{"compound": "bare Ge(001)-2×1 surface", "system": "neutral Te atom on Ge's site, 1.28 nm² cell", "method": "r2SCAN+rVV10", "remark": "this method missed its lab check; includes a rearrangement of the surface; may include the trapping of the dopant's carrier; the dopant has lost some of that site's bonds", "E_seg(9→4), site below a dimer row, negative = favourable [eV]": -1.03}